DFT results

interstitial N at the metastable form of the coincidence interface of Al-terminated θ-CuAl2(001) with N-terminated WC-type TaN(0001), one solute atom per 1.08 nm², matched at 3:15 surface cells, rotated by 15°, TaN strained by 0.1% and -3.7% | r²SCAN (remark: not checked against measurements; an idealized interface, with no sites tried inside the TaN; the clean interface may be only metastable; a lower structure may exist; the fracture surfaces are metastable; the conductor would break within itself first) | interstitial-solute segregation energy to the TaN fracture surface from bulk CuAl₂ (negative for favorable segregation): 2.12 eV